{"formula": "Zn2SnO4 (P4122) with 25% of the Sn sites occupied by Ti (3.1×10²¹ cm⁻³)", "case": "neutral dopants arranged periodically, fixed undoped r2SCAN cell, without spin-orbit interaction", "xc": "r2SCAN", "remark": "not checked against measurements", "band centre of the lowest Ti d band within the conduction band, measured from the valence band maximum [eV]": 3.55, "bottom edge of the lowest conduction-band Ti d level, measured from the VBM [eV]": 3.24, "lowest Ti d conduction-band resonance, upper edge above the VBM [eV]": 3.97, "occupation of the first Ti d level within the conduction band [%]": 0.0, "fraction on Ti of the lowest Ti d level in the conduction band [%]": 81}